DFT results

Compound & Space group & measured & Theory & Remark & net magnetization [μB/atom] \\
\hline
In3GaTi2O10 & P21 & - & r2SCAN+U & - & 0.00 \\
Mn3Al2O8 & C2/m, monoclinic & - & r2SCAN+U & the magnetic order is undecided & 0.85 \\
As16Te3 & R-3m & - & r2SCAN+rVV10 & - & 0.00 \\
Pd13Te3 & Fd-3m, cubic & - & DFT-r2SCAN & - & 0.00 \\
In2Bi & P63/mmc, hexagonal & - & r2SCAN+rVV10 & - & 0.00 \\
half-Heusler ZrNiSn & F-43m, cubic & - & r2SCAN+rVV10 & - & 0.00 \\
Mn2SnO4 & P4322, tetragonal & Mn2SnO4 (spinel, Fd-3m): saturation moment per atom = 0.0543 μB (magnetisation) & r2SCAN+U & - & 0.00 \\
CsVTeO6 & Imma, orthorhombic & - & DFT-r2SCAN & - & 0.00 \\